Computed values

Q: What does DFT (r2SCAN) give for hexagonal Y$_{3}$NiAlS$_{7}$ (P6$_{3}$) (temp. 600 K)?
A: The lattice thermal conductivity is 1.1 W/(m K), the isotopically pure lattice thermal conductivity is 1.1 W/(m K), the lattice thermal conductivity in 100 nm grains is 0.98 W/(m K), the lattice thermal diffusivity is 0.58 mm²/s, the isochoric heat capacity is 1.98 MJ/(m³ K) and the heat capacity weighted anharmonic linewidth percent of frequency is 4.3.

Task: estimate the DFT (r2SCAN) result for orthorhombic ordered Sn$_{0.5}$Ge$_{0.5}$O$_{2}$ (Cmmm) (temp. 300 K).
Answer: lattice thermal conductivity (a) 35 W/(m K), lattice thermal conductivity (b) 26 W/(m K) and lattice thermal conductivity (c) 39 W/(m K)

Task: estimate the DFT (r2SCAN) result for trigonal SrZrTeO$_{6}$ (P-31c) (temp. 300 K).
Answer: lattice thermal conductivity (a) 5.8 W/(m K), lattice thermal conductivity (b) 5.8 W/(m K) and lattice thermal conductivity (c) 3.2 W/(m K)

Q: What does DFT (r2SCAN) give for CaCu2O3 (Pmmn) (at 300 K)?
A: The lattice thermal conductivity is 7.8 W/(m K), the isotopically pure lattice thermal conductivity is 7.9 W/(m K), the lattice thermal conductivity in 100 nm grains is 5.3 W/(m K), the lattice thermal diffusivity is 2.8 mm²/s, the isochoric heat capacity is 2.78 MJ/(m³ K) and the heat capacity weighted anharmonic linewidth percent of frequency is 2.4.

Q: What does DFT (r2SCAN) give for ErVO4 (I41/a) (at 600 K)?
A: The lattice thermal conductivity (a) is 3.7 W/(m K), the lattice thermal conductivity (b) is 3.7 W/(m K) and the lattice thermal conductivity (c) is 3.1 W/(m K).

Task: estimate the DFT (r2SCAN) result for triclinic CuNbO$_{3}$F (P-1) (temp. 300 K).
Answer: lattice thermal conductivity (a) 7.9 W/(m K), lattice thermal conductivity (b) 5.2 W/(m K) and lattice thermal conductivity (c) 8.6 W/(m K)

Task: estimate the DFT (r2SCAN) result for KNb3O8 (Cmcm) (at 600 K).
Answer: lattice thermal conductivity 1.7 W/(m K), isotopically pure lattice thermal conductivity 1.7 W/(m K), lattice thermal conductivity in 100 nm grains 1.6 W/(m K), lattice thermal diffusivity 0.69 mm²/s, isochoric heat capacity 2.52 MJ/(m³ K) and heat capacity weighted anharmonic linewidth percent of frequency 6.5

Q: What does DFT (r2SCAN) give for tetragonal AgZnPS$_{4}$ (I-4) (temp. 600 K)?
A: The lattice thermal conductivity (a) is 0.87 W/(m K), the lattice thermal conductivity (b) is 0.87 W/(m K) and the lattice thermal conductivity (c) is 0.89 W/(m K).